sapphire (alumina), H in an interstitial position next to H in an interstitial position, charge -1, spin 1/2, about C1 symmetry, nucleus: O with 4 Al at 1.88 to 1.98 Å and 1 H at 2.01 Å, 2.01 Å from the atom with the most spin | r2SCAN on HSE06 geometries (remark: this charge is never the stable one) | nuclear quadrupole coupling constant of ¹⁷O 2.24 MHz | Voronoi spin population of the atom 0.056 electrons
pristine tungsten (110) substrate, Cl atom (in ClSi; bonded to Si) of reacted SiCl4 (split into ClSi (on W) and 3 × Cl (on W)), adsorption density 0.88 nm⁻² | r2SCAN on r2SCAN+rVV10 geometries (remark: other products may be lower) | ground-state Bader charge of Cl -0.75 e | Cl Bader charge (core-hole state, incl. hole charge) -0.08 e | core-hole-induced increase in the adsorbate's Bader electron count (overestimates CT) 0.88
NH3* on Si-terminated tetragonal MoSi2(112), surface cell area 1.24 nm² | RPBE//rev-vdW-DF2 (remark: not checked against measurements) | ΔE_ads per adsorbate (mean, 0.8 nm^-2, negative = exothermic) -0.59 eV | ΔE_ads per adsorbate (mean, 3.2 nm^-2, negative = exothermic) -0.26 eV | ΔE_ads per adsorbate (mean, 4.8 nm^-2, negative = exothermic) -0.11 eV
AlN (wurtzite), Gd content 16.7% of cation sites, (0001) film, +2% biaxial strain, Al40Gd8N48 SQS cell, homogeneous polarization switching via the h-BN-like structure | r2SCAN+rVV10 | Ps = ΔP/2 along the c axis 111.5 μC/cm² | mean anion shift relative to the cation sublattice 1.083 angstrom | path-averaged effective charge of an anion -3.03 e